{"formula": "A15 Nb3Bi", "xc": "r2SCAN", "ρ [g cm⁻³]": 10.56, "energy above the convex hull of competing phases [meV atom⁻¹]": -5, "E_coh per atom [eV/atom]": 5.44, "total density of states (TDOS) at EF [per eV per atom]": 0.31}
{"formula": "intermetallic Y3Co2Al9", "sg": "Immm", "xc": "r2SCAN", "magnetic moment [μB per atom]": 0.00}
{"formula": "chalcopyrite AgAlS2", "sg": "I-42d", "case": "(211) surface", "xc": "r2SCAN", "γ_surf [J m-2]": 0.66}
{"formula": "K6MnTe4", "sg": "P63mc", "xc": "HSE06", "calculated Eg (direct) [eV]": 2.55}
{"formula": "Hf2NiGa3", "sg": "Cm", "case": "(11-2) surface", "xc": "the study of adsorption in HSE06+D4 (starting from r²SCAN's structures)", "E_ads(H) from HSE06+D4 [eV]": -0.98}
{"formula": "BIT (Bi4Ti3O12)", "sg": "Cc", "xc": "r2SCAN", "compression modulus [GPa]": 83}
{"formula": "Cu2InAlS4 (copper indium aluminum sulfide)", "sg": "I-4", "xc": "r2SCAN", "ρ [g cm⁻³]": 4.18, "energy above the convex hull of competing phases [meV atom⁻¹]": 5, "E_coh per atom [eV/atom]": 4.00}
{"formula": "Y2TlTe (yttrium thallium telluride)", "sg": "Cmcm", "xc": "r²SCAN+rVV10", "compression modulus [GPa]": 67}
{"formula": "NaYS4 (sodium yttrium sulfide)", "sg": "P4/nbm", "xc": "r²SCAN+rVV10", "magnetic moment [μB per atom]": 0.00}
{"formula": "intermetallic In4PbBi4", "sg": "I4/m", "xc": "r²SCAN+rVV10", "ρ [g cm⁻³]": 9.50, "energy above the convex hull of competing phases [meV atom⁻¹]": 110, "E_coh per atom [eV/atom]": 2.58, "total density of states (TDOS) at EF [per eV per atom]": 0.56}
{"formula": "Pd4Si", "sg": "Cmmm", "case": "(110) surface", "xc": "r2SCAN", "γ_surf [J m-2]": 1.47}
{"formula": "Hf3C2N", "sg": "P-3m1", "case": "(10-13) surface", "xc": "r²SCAN+rVV10", "γ_surf [J m-2]": 2.48}
{"formula": "Pb2BrClF2", "sg": "P4mm", "xc": "HSE06", "calculated Eg (direct) [eV]": 4.02, "calculated SOC-corrected band gap [eV]": 3.65}
{"formula": "Tl2SiS3", "sg": "P-1", "case": "(010) face", "xc": "r²SCAN+rVV10", "γ_surf [J m-2]": 0.21}
{"formula": "trigonal GST147", "xc": "r²SCAN+rVV10", "ρ [g cm⁻³]": 6.35, "energy above the convex hull of competing phases [meV atom⁻¹]": 2, "E_coh per atom [eV/atom]": 2.85, "expt.": "density 6.503 g/cm³ (trigonal, calculated from lattice parameters)"}
{"formula": "Nb2Mn3Ir", "sg": "P63/mmc", "case": "(10-10) surface", "xc": "r2SCAN", "γ_surf [J m-2]": 2.18}
{"formula": "Hg3In2Se5S", "sg": "R3", "xc": "r²SCAN+rVV10", "calculated energy band gap [eV]": 0.53}
{"formula": "AgCu7In8S16 (silver copper indium sulfide)", "sg": "I-4", "xc": "HSE06", "formation enthalpy [eV/atom]": -0.62}
{"formula": "zinc hexafluorostannate (ZnSnF6)", "sg": "R-3", "xc": "r²SCAN+rVV10", "elongation of the Wulff shape": 1.105, "degree of flatness of the equilibrium particle shape": 1, "percentage area of the main crystallographic form in the equilibrium habit [%]": 97, "Wulff-averaged surface energy [J m-2]": 0.55, "E_form (5 nm NP) [eV/atom]": -2.662, "ECS sphericity": 0.82}
{"formula": "intermetallic Pt2Cu", "sg": "P-3m1", "xc": "r2SCAN", "shear modulus [GPa]": 75, "Young's modulus (Y) [GPa]": 204}
{"formula": "KLaSiO4", "sg": "Pnma", "xc": "r2SCAN", "ρ [g cm⁻³]": 4.61, "energy above the convex hull of competing phases [meV atom⁻¹]": -32, "E_coh per atom [eV/atom]": 6.17}
{"formula": "HfNb5C4 (hafnium niobium carbide)", "sg": "C2/m", "case": "compare: mixture", "xc": "LDA", "V_LDA [Å³ per atom]": 12.85, "E_f (LDA) [eV/atom]": -0.623}
{"formula": "intermetallic Ce3YAu8In4", "sg": "R-3m", "xc": "r2SCAN", "volume [Å³ per atom]": 22.2}
{"formula": "FeNbTe3 (iron niobium telluride)", "sg": "P21/m", "xc": "r2SCAN", "ρ [g cm⁻³]": 6.23, "energy above the convex hull of competing phases [meV atom⁻¹]": 4, "E_coh per atom [eV/atom]": 3.96}
{"formula": "LiZr2N3 (lithium zirconium nitride)", "sg": "Cmcm", "xc": "r2SCAN", "formation enthalpy [eV/atom]": -1.59}
{"formula": "TaGe38Sb7I8", "sg": "R3", "xc": "HSEsol", "magnetic moment [μB per atom]": 0.00}
{"formula": "intermetallic MgZr2Cu", "sg": "P4/mmm", "case": "(110) face", "xc": "the study of adsorption in HSE06+D4 (starting from r²SCAN's structures)", "E_ads(S) from HSE06+D4 [eV]": -3.84}
{"formula": "CaIr2O6 (calcium iridium oxide)", "sg": "P-31m", "xc": "r2SCAN", "remark": "the magnetic order is undecided", "magnetic moment [μB per atom]": 0.00}
{"formula": "intermetallic Ba4Ca3", "sg": "I4/mmm", "xc": "r2SCAN", "compression modulus [GPa]": 12}
{"formula": "Ca7Zn24PtO32 (calcium zinc platinum oxide)", "sg": "P1", "xc": "B3LYP", "formation enthalpy [eV/atom]": -1.88}
{"formula": "intermetallic Cd5Sn", "sg": "P-6m2", "xc": "r²SCAN+rVV10", "volume [Å³ per atom]": 22.2}
{"formula": "YCuGe (yttrium copper germanide)", "sg": "P63/mmc", "case": "(10-13) face", "xc": "r2SCAN", "γ_surf [J m-2]": 1.42}